Formula  Space group  experiment  Theory  Result
trigonal MgGeO3  P-31c  MgGeO3 (ilmenite, R-3): density 4.97 g/cm³  r2SCAN  D_calc 4.90 g/cc; formation energy with respect to competing phases 54 meV per atom; cohesive energy per atom 5.12 eV per atom
tetragonal KCu2PO4  I4/mcm  -  HSE06  computed bandgap 3.56 eV
rhombohedral Cs16Ag7Bi8GaBr48  R-3  -  HSEsol  average volume per atom 35.4 Å3/atom
hexagonal InMo3O6  P-62m  -  r2SCAN  D_calc 5.56 g/cc; formation energy with respect to competing phases 130 meV per atom; cohesive energy per atom 5.40 eV per atom; electronic DOS g(EF) 0.35 per eV per atom
orthorhombic LiCuAl  Imma  -  r2SCAN  bulk modulus B0 72 GPa
monoclinic LiCaLaTeO6  Pc  -  HSE06  computed bandgap 5.57 eV
tetragonal Y5Ag2Sb  I4/mcm  -  r2SCAN+rVV10  average volume per atom 26.5 Å3/atom
double perovskite Ba2MgWO6(110) surface  -  -  r2SCAN  ionization potential (IP) 5.75 eV
trigonal PbCdTeO6  P-31c  -  HSE06  computed minimum vertical gap between the valence and conduction bands 0.60 eV
DyRh2Ge2  I4/mmm  -  r2SCAN  minimum anti-site pair energy 2.67 eV
orthorhombic Th2HfO6  Immm  -  r2SCAN+rVV10  bulk modulus B0 221 GPa
hexagonal La23Zr(11-21) surface  P63/mcm  -  r2SCAN  surface energy 0.77 J/m²
hexagonal Cs3As  P63cm  -  r2SCAN+rVV10  computed bandgap 0.39 eV
Li2CdCl4  Fd-3m  -  r2SCAN+rVV10  DOS effective mass of electrons mde 0.44 mₑ; m*_DOS,h 9.68 mₑ; closest approach in energy of the next band to the lowest conduction band in the vicinity of the CBM 0.57 eV; lightest principal electron mass 0.45 mₑ; electron effective mass in the heaviest direction 0.45 mₑ; energy separation between the CBM and the opposite-spin conduction band edge 0.00 eV
triclinic MnPdAu  P1  -  r2SCAN  D_calc 12.46 g/cc; formation energy with respect to competing phases 51 meV per atom; cohesive energy per atom 3.94 eV per atom; electronic DOS g(EF) 0.32 per eV per atom
cubic ScVRu2(100) surface  Fm-3m  -  r2SCAN  work function φ 3.60 eV